Simulation summary

- O-site vacancy in a low-density amorphous InGaZnO₄ model (5.53 g/cm³), Δμ = 0 relative to ½O₂, EF = CBM, sample 8 with 168 atoms: HSE06 (relaxed in HSE06) (remark: a learned potential made the glass; not checked against measurements) sum of the lowest formation energy and the long-range migration barrier, charge +2 4.13 eV